compound & symmetry & theory & theoretical energy band gap [eV] \\
\hline
CHf2Se MAX phase & - & HSE06 & 0.00 \\
intermetallic TaNbPt2Au8 & C2/m, monoclinic & HSE06 & 0.00 \\